Calculated properties

1. amorphous InGaZnO4 of low density (4.75 g/cm³), Zn atom (bonded to 4 O; 3.02 Å from the defect) at interstitial H (charge -1; as a hydroxyl; nearest metals Ga at 2.3 Å, Zn at 2.5 Å, Ga at 2.7 Å, Ga at 2.8 Å and Zn at 3.0 Å): r2SCAN (remark: not checked against measurements; a learned potential made the glass; it may ionize in a larger cell; metals trap two of the electrons, and in HSE06 such forms are almost never as stable as charge +1; includes a lasting rearrangement of the glass; without the cell's charged background, about 0.2 eV higher per unit of positive charge; with the core hole its sign may differ) initial-state Zn 1s binding-energy shift (relative to its element's mean in the defect-free film) -0.53 eV, initial-state Zn 1s binding-energy shift (relative to the same atom without the defect) 0.20 eV